Simulation summary

compound	symmetry	system	functional	remark	result
Ca2MgO3	P-3m1, #164	Ga substitutional on Mg, on 1 of 4 sublattice sites	rVV10	doubtful: the moment doesn't fit the electron count, so bands are partly filled on this k-mesh	net magnetic moment of the simulation cell (spin only) 0.872 μ_B; highest spin magnetic moment among all atomic sites 0.307 μ_B
TiAg2Cu3Al4	Cm, #8	neutral Ag vacancy (13-fold site), 30-atom supercell, referenced to the pure elements	DFT-HSE06	doubtful: it includes the strain energy of another functional's geometry	E_form 0.29 eV
YAlSi	P-62m	(10-10) surface, 18.1 Å film	DFT (LDA)	-	workfunction 3.31 eV
Mo4S5Se2Te	-	neutral Se vacancy (site 2 of 2) in a sheet, 36-atom cell	HISS	doubtful	E_vac − E_VBM 5.80 eV
Sr3MgIn2	P4/mmm, #123	(110) surface plane, thickness t = 5.7 Å	r²SCAN+SOC	-	average DOS within approximately ±0.2 eV of the Fermi level 0.922 states/eV per atom
Rb2MgSnTe4	I-42m, #121	-	DFT-r2SCAN	-	calculated bandgap 1.41 eV
Cu7Zn2	P-62m, #189	neutral Cu vacancy (12-fold site), Zn-rich environment, 27 atoms per supercell	SevenNet-l3i5 (machine-learned potential)	-	E_form 0.69 eV
BaLa2SnO6	P2_1/c, #14	(001) surface plane, thickness t = 8.7 Å	DFT-PBEsol	-	surface energy γ 1.10 J m-2
LaSc3I4Br4	Cm, #8	-	HSE06+D3(BJ)	-	average DOS within approximately ±0.4 eV of the Fermi level 0.458 states/eV per atom
Sc4Ge2Sb	I-42d, #122	Bi substitutional on Sb, on 1 of 4 sublattice sites	PET-OMat-S (machine-learned potential)	-	ΔE_sub 0.74 eV
SrPtIn	Pnma, #62	(010) surface plane, thickness t = 6.8 Å	DFT-PBEsol	-	average DOS within approximately ±0.2 eV of the Fermi level 0.516 states/eV per atom
VIr3	P6_3/mmc, #194	(10-10) surface plane, thickness t = 9.4 Å	r²SCAN+SOC	-	average DOS within approximately ±0.2 eV of the Fermi level 0.743 states/eV per atom